DFT results

AM05 run on NiHgF6 (R-3) (remark: doubtful: it includes the strain energy of another functional's geometry) finished: energy of formation = -1.4 eV/atom
r²SCAN run on NaHf2N3 (P-3m1) finished: energy of formation = -1.8 eV/atom
GFN1-xTB (tight binding) run on GaB4N3P2 (R3m) finished: volume = 10 Å³/atom
r2SCAN+rVV10 run on PdCo2PtIn2 (P3m1) (remark: doubtful: the cells may differ in a second way, such as a distortion that only some of them made, so their differences needn't come from the stated change) finished: net moment = 0.6 μB/atom
Stillinger-Weber (force field) run on HgZn2Te3 (Cm), Imm2 order finished: energy relative to the Cc order = 0.162 meV/atom
MS-B86bl run on Ta2Co6B (Fm-3m), spin polarization neglected finished: volume = 11 Å³/atom
PBEsol run on Hf4CN (I41md) finished: density of states within about 0.4 eV of the Fermi level = 0.490 states/eV per atom, shear modulus (Hill average) = 106.0 GPa, Young's modulus (Hill average) = 269.6 GPa, elastic constant C11 = 372.0 GPa, elastic constant C12 = 98.61 GPa, elastic constant C13 = 108.6 GPa
LDA run on KSrAs (P4/nmm) finished: hole mass (harmonic mean over directions) = 0.803 m_e
SOGGA11 run on Hg3BeS4 (Amm2) finished: bulk modulus = 43 GPa
r²SCAN run on Cu2GeTe3 (Imm2), uniaxial [001] strain of +1% finished: density of states within about 0.2 eV of the Fermi level = 0.151 states/eV per atom
HSE06 run on ZnGeF6 (P-31c) finished: computed smallest direct gap = 7.138 eV, median energy of the optical transitions = 16.71 eV
PBEsol+D3 run on C10H5FN2 (P-1) finished: computed band gap = 2.3 eV